Formula & Space group & Case & Functional & Remark & Result \\
\hline
K₂H₆CoP₂O₈ & C2/m & point defect V_H× (next to 1 O), 38-site supercell & AM05 & - & theoretical energy separation between the highest filled and lowest empty states 0.000 eV \\
α-V2O5 & Pmmn & P substituting for O (2-fold site), 5% P & PBEsol+U & - & theoretical energy separation between the highest filled and lowest empty states 0.126 eV \\
InGa2AsSb2 & Imm2 & Si substituting for As, 11.1% Si & WC & - & theoretical energy separation between the highest filled and lowest empty states 0.000 eV \\
ordered Sn₀.₃₇₅Ge₀.₆₂₅Se₀.₁₂₅Te₀.₈₇₅ & P1 & point defect Teᵢ×, 32-site supercell & DFT (LDA) & - & theoretical energy separation between the highest filled and lowest empty states 0.000 eV \\
tungsten oxide (WO₃) & Pm-3m & point defect Ni_W, 1/8 substitution & PBE0 & doubtful: the moment doesn't fit the electron count, so bands are partly filled on this k-mesh & theoretical energy separation between the highest filled and lowest empty states 0.000 eV; net magnetic moment of the simulation cell (spin only) 1.746 Bohr magnetons; largest local magnetic moment (spin contribution) 0.887 Bohr magnetons \\
titanium vanadium oxide (Ti₂VO₆) & P4₂/mnm & point defect Vac_O× (site 1 of 2), 36-site supercell & hybrid DFT (HSE06) & - & theoretical energy separation between the highest filled and lowest empty states 0.923 eV; net magnetic moment of the simulation cell (spin only) 6 Bohr magnetons; largest local magnetic moment (spin contribution) 1.448 Bohr magnetons \\
CdGa₄P₄S & Cm & point defect Ti_Ga (site 2 of 4), 1/12 substitution & hybrid DFT (HSE06) & - & theoretical energy separation between the highest filled and lowest empty states 1.492 eV; net magnetic moment of the simulation cell (spin only) 1 Bohr magnetons; largest local magnetic moment (spin contribution) 0.826 Bohr magnetons \\
indium gallium aluminum antimonide (InGa₄AlSb₆) & P2 & point defect Inᵢ×, 24-site supercell & hybrid DFT (HSE06) & - & theoretical energy separation between the highest filled and lowest empty states 0.000 eV \\